compound	space group	system	functional	remark	result
the gas-phase dissociative electron attachment e⁻ + Sb(iPr)Cl2 → SbCl2 + iPr⁻	-	-	B2GP-PLYP-D3(BJ)//ωB97X-D3(BJ)	not checked against measurements	thermochemical threshold Eth(0 K) 2.63 eV
m-zirconia	-	F_O-N_O pair, most stable configuration of each charge state	HSE	the pair may not be bound; not checked against measurements	relaxation volume for q = +3, EF at the VBM 4.7 Å^3; relaxation volume in charge state +3 with the Fermi level at the conduction band minimum 3.0 Å^3
wurtzite AlN co-doped with Zn (16.7% of cation sites) and Hf (16.7% of cation sites)	-	zero stress, one Al32Zn8Hf8N48 special quasirandom structure (SQS)	DFT-LDA	-	ε11^S (static, ⊥ c) 9.87; static dielectric tensor component ε33 at fixed strain 13.60
gaseous Ru(acac)2(CO)2	-	name: bis(acetylacetonato)dicarbonylruthenium	ωB97X-D3(BJ)	-	stockholder (Hirshfeld) charge on Ru 0.45 e; Hirshfeld charge on each acetylacetonato ligand -0.23 e; Hirshfeld charge on each CO ligand 0.00 e
CoSi2 (cobalt disilicide)	Fm-3m	self-supporting film (orientation (111), thickness 1.23 nm), 12 atomic layers thick, terminated on each side by Si 0.77 Å above the next Co plane before relaxation, current in the [10-1] direction at 300 K	RPBE on rescaled r²SCAN geometries	not checked against measurements	G_ball/W 13.4 G₀/nm; conductance per unit cross-section in the ballistic limit 0.835 ×10¹⁵ S/m²; area-normalized ballistic conductance relative to bulk 1.07; σ/σ_bulk in the constant relaxation time approximation with τ = τ_bulk 0.829
amorphous InGaZnO4 (cooled at 270 K/ps)	-	O atom (bonded to 2 In and 1 Ga; to 3 In and 1 Ga without the defect; 3.57 Å from the defect) at an O vacancy (charge 0; the missing O was bonded to 1 In, 1 Ga and 1 Zn; nearest metals Zn at 1.3 Å, Ga at 2.0 Å, In at 2.4 Å, Ga at 3.2 Å and Ga at 3.5 Å)	LAK on r²SCAN geometries	such values missed their lab check; a learned potential made the glass	¹⁷O C_Q 4.41 MHz
gaseous RuO2(OSi(OSiH3)3)(OH)	-	-	ωB97X-D3(BJ)	-	electric dipole magnitude 1.25 D
amorphous In-Zn-O with In:Zn = 1:1	-	Zn atom (neighbours O at 1.90, 1.98 and 2.00 Å; nearest metal Zn at 2.80 Å; 1.91 Å from the defect) at an O vacancy (charge +1; the missing O was bonded to 1 In and 2 Zn; nearest metals Zn at 1.7 Å, Zn at 1.9 Å, In at 2.4 Å, In at 3.4 Å and Zn at 3.6 Å)	LAK on r²SCAN geometries	a learned potential made the glass; it may ionize in a larger cell; this form is never the stable one in HSE06	s-orbital spin population in the atom's PAW sphere 0.036 electrons; p-projected spin density integrated over the atomic PAW sphere 0.045 electrons; atomic d spin population ρd within the PAW radius 0.009 electrons
gas-phase reaction between RuOF4 and H2O yielding the addition product Ru(OH)2F4	-	-	transition-state theory with Eckart tunneling on ωB97M-V//ωB97X-D3(BJ)	not checked against measurements; spin-contaminated; needs a change of spin, so may be far slower; may be far slower at low pressure	log₁₀ k∞ at 100 °C (triplet PES, k∞ in cm³ molec⁻¹ s⁻¹) -28.1; log₁₀ k∞ at 200 °C (triplet PES, k∞ in cm³ molec⁻¹ s⁻¹) -24.8; log₁₀ k∞ at 300 °C (triplet PES, k∞ in cm³ molec⁻¹ s⁻¹) -22.5; log₁₀ k∞ at 400 °C (triplet PES, k∞ in cm³ molec⁻¹ s⁻¹) -20.9
adsorbed CH3C(CH)CHC(CH3)CH2O on Ru(0001)	-	-	rev-vdW-DF2	-	net adsorbate charge (Bader partitioning of the electron density) -1.06 e; work-function difference between the surface with and without the adsorbate, one adsorbate per 1.02 nm² -1.10 eV; harmonic ν_max of the adsorbate 2997 cm^-1
α-alumina	R-3c	Mo_Al, charge state 0, 3 unpaired spins	r²SCAN	-	off-centre shift of molybdenum relative to the lattice site 0.00 Å
ZnTe	F-43m	Cr on Zn's site, in the growth that favours it most, with chemical potentials relative to the elements of 0 eV for Cr and -0.26 eV for Zn	r²SCAN+rVV10 with HSE06 band edges	not checked against measurements	ΔEf(q = +1) with the Fermi energy at the VBM 0.53 eV; ΔEf(q = 0) with the Fermi energy at the VBM 0.94 eV; ΔEf(q = -1) with the Fermi energy at the VBM 2.20 eV; defect formation energy E^f for a mid-gap Fermi level 0.94 eV
V_O with added H near the a-SiO2/a-InGaZnO4 interface	-	6.4 Å from interface 1 on the amorphous InGaZnO4 side	HSE	one site in one model; a nearby site is lower; a lower state of another sort isn't counted; a lower structure may be missing; the passivant doesn't stay bonded at the defect; includes a wider rearrangement of the stack; an unsure charge correction; not checked against measurements	binding energy (positive if bound) relative to interstitial H 6.0 Å into the amorphous InGaZnO4, Fermi level at the VBM of amorphous InGaZnO4 0.81 eV; H binding energy relative to interstitial H 6.0 Å into a-InGaZnO4, positive if bound, EF at the CBM of a-InGaZnO4 0.81 eV
amorphous Ga-Zn-O with Ga:Zn = 1:2	-	Zn atom (neighbours O at 1.96, 1.98, 1.99 and 2.02 Å; nearest metal Zn at 2.91 Å; 2.9 Å from the defect) at interstitial H (charge 0; as H on metal; nearest metals Zn at 1.6 Å, Zn at 1.7 Å, Ga at 2.6 Å, Zn at 2.7 Å and Zn at 2.9 Å)	LAK on r²SCAN geometries	a learned potential made the glass; the structure isn't a minimum in HSE06; the isotropic part lacks core polarization; this form is never the stable one in HSE06	isotropic value of the ⁶⁷Zn hyperfine A tensor -8.1 MHz; ⁶⁷Zn HFC tensor principal value of least magnitude -7.4 MHz; ⁶⁷Zn HFC tensor principal value of intermediate magnitude -8.0 MHz; ⁶⁷Zn hyperfine coupling Azz (largest-magnitude principal value) -8.7 MHz
PtTl2	I4/mcm	r2SCAN structure	r²SCAN with spin–orbit coupling + Boltzmann transport with a constant relaxation time	the same calculation in r2SCAN missed its lab check on Hall coefficients for a constant mean free path; a component's sign depends on the scattering that is assumed	low-field Hall coefficient R0 for H ∥ a at T = 295 K 2.92 ×10⁻¹⁰ m³/C; ordinary part of the weak-field Hall coefficient at 295 K for H//c (RH < 0 if electron-like) -1.31 ×10⁻¹⁰ m³/C; ordinary RH at 295 K (low-field limit, directional average, negative if electron-like) 1.51 ×10⁻¹⁰ m³/C
O⁻ formation via the gas-phase ion-pair process GeO + e → O⁻ + Ge⁺ + e	-	-	ωB97M-V//ωB97X-D3(BJ)	not checked against measurements; unsure, as CCSD(T) disagrees	thermochemical threshold Eth(0 K) 12.81 eV
reaction Al(CH3)3Br* → Al(CH3)2Br* + CH3* on Al-terminated γ-TiAl(110)	-	-	RPBE//rev-vdW-DF2	this method puts whole depositions too far uphill	surface reaction energy ΔE, each adsorbate in its own cell -0.31 eV
Cu (copper)	Fm-3m	S_i at the 1/2⟨110⟩ 60° dislocation, slip vector 1/2⟨110⟩ on (111), line sense along ⟨110⟩, one defect per 7.6 Å of dislocation length	RPBE on PBEsol geometries	the same calculation in r2SCAN missed its lab check	binding energy to the dislocation (positive = attractive) 1.20 eV
amorphous In-Ga oxide (In:Ga = 1:1)	-	O atom (bonded to 3 Ga; 2.58 Å from the defect) at an O vacancy (charge 0; the missing O was bonded to 1 In and 2 Ga; nearest metals Ga at 1.6 Å, In at 1.6 Å, Ga at 2.7 Å, Ga at 3.0 Å and In at 3.2 Å)	LAK on r²SCAN geometries	such values missed their lab check; a learned potential made the glass	¹⁷O C_Q 4.49 MHz
Sc-doped wurtzite ZnO with Sc on 4.17% of cation sites and charge-compensating vacancies on 2.08% of cation sites	-	stress-free, single Zn45Sc2O48 special quasirandom structure, collective polarization reversal through the hexagonal-BN-like intermediate	GGA-PBEsol	-	c-axis spontaneous polarization, half the polarization change on switching 83.2 μC cm⁻²
wurtzite GaN co-doped with Li (12.5% of cation sites) and Ti (25% of cation sites)	-	zero stress, one Ga30Ti12Li6N48 special quasirandom structure (SQS)	r²SCAN+rVV10	-	N effective coordination number 3.9; average length of bonds to N 1.948 Å
N(CH3)2 adlayer on the Si-terminated NiSi2 (111) facet	-	1.15 nm² of surface per periodic cell	r²SCAN+rVV10//rev-vdW-DF2	not checked against measurements; the surface itself rearranges; a forced packing, past saturation	average formation energy per adsorbate at a coverage of 6.9 nm⁻², relative to gas-phase CH4, NH3 and H2 2.42 eV
clean monoclinic HfO2(-111) slab	-	F atom (bonded to Mo; F-Mo 1.84 Å) of intact adsorbed MoF6, coverage 0.76 × 10¹⁴ cm⁻²	PBEsol ΔSCF on r²SCAN+rVV10 geometries	not checked against measurements; at best metastable, as a reacted form is lower; less sure, as electrons probably drifted into a level that the hole pulls down	chemical shift ΔEb of the fluorine 1s binding energy relative to fluorine bonded to molybdenum in MoF6 vapour -2.77 eV
gaseous TiCpBr3	-	name: tribromo(cyclopentadienyl)titanium	ωB97X-D3(BJ)	-	largest Br–Ti–Cg angle (Cg = Cp ring centroid) 116 degrees
Sm-doped polar orthorhombic Hf0.5Zr0.5O2 (Pca2₁) with Sm on 6.25% of cation sites and charge-compensating vacancies on 1.56% of O sites	-	zero stress, one Hf15Zr15Sm2O63 special quasirandom structure (SQS)	r²SCAN	not checked against measurements	Hill bulk modulus, BH 202 GPa; G_VRH 101 GPa
a-InGaZnO (In:Ga:Zn = 5:1:6)	-	Zn atom (neighbours O at 1.89, 2.04, 2.15, 2.19 and 2.47 Å; H at 1.78 Å; nearest metal Zn at 2.50 Å; 1.78 Å from the defect) at interstitial H (charge 0; as H on metal; nearest metals Zn at 1.8 Å, Zn at 1.8 Å, Zn at 1.8 Å, In at 2.9 Å and Zn at 3.3 Å)	HSE06 on r²SCAN geometries	a learned potential made the glass; the structure isn't a minimum in HSE06; this form is never the stable one in HSE06	s-orbital spin population in the atom's PAW sphere -0.006 electrons; p-projected spin density integrated over the atomic PAW sphere -0.006 electrons; atomic d spin population ρd within the PAW radius 0.054 electrons
gas-phase reaction Sc(Me-amd)3 → Sc(CH3NC(CH3)NCH2)(Me-amd) + HMe-amd	-	HMe-amd: N,N'-dimethylacetamidine, Me-amd: N,N'-dimethylacetamidinate	rev-vdW-DF2//PBE0-D3(BJ)	the same calculation in ωB97M-V missed its lab check on main-group barriers; the saddle lies below the separated products; a bond opens before this saddle, over an unknown barrier	activation enthalpy at 298 K (one step) 166.7 kJ mol⁻¹
tungstenite (tungsten disulfide)	P63/mmc	K_W	r²SCAN+rVV10	-	potassium Bader net charge at a total defect charge of 0 0.64 e; potassium Bader net charge at a total defect charge of -2 0.62 e
isolated system of one neutral silicon atom and one neutral yttrium atom	-	lowest-energy electronic solution found, vs. two non-interacting atoms	scalar-relativistic r²SCAN	not checked against measurements	two-body interaction energy at 0.2 Å separation 10172.7 eV; two-body interaction energy at 0.25 Å separation 6261.6 eV; two-body interaction energy at 0.3 Å separation 4077.5 eV; two-body interaction energy at 0.35 Å separation 2802.2 eV; two-body interaction energy at 0.4 Å separation 2016.6 eV; two-body interaction energy at 0.45 Å separation 1490.9 eV
CO2 on Ir(111) with 13.6 preadsorbed F atoms per nm²	-	1.03 nm² of surface per periodic cell	rev-vdW-DF2	this method missed its lab check on clean surfaces; it binds differently on the clean surface	change in adsorbate binding energy from the clean surface (positive = weakened, negative = strengthened) -0.58 eV
substitutional Nb on the Ti site at the 180° domain wall lying in the (100) plane of tetragonal PbTiO3	-	pseudomorphic to SrTiO3, q = +1, defect coordinates (0.5, 0.5, 0.5) referred to the non-polar parent structure, defect coverage of one per 65 Å² of wall, planar wall displacement	LDA on r²SCAN+rVV10 geometries	not checked against measurements; may not be converged with the cell's length	Eb of the pristine domain wall (same wall area) 0.360 eV
perovskite SrTiO3 with 6 Ba for Sr in 8 formula units	-	one quasi-random cell, stress-free, space group Cm, pseudocubic axes a ≤ b ≤ c	r²SCAN+rVV10	not checked against measurements; the cell is polar, so this may be a frozen ferroelectric's response; omits the quantum motion that keeps real SrTiO3 non-polar; includes local shifts around the defects	point-charge polarization with formal ionic charges 21.1 μC cm⁻²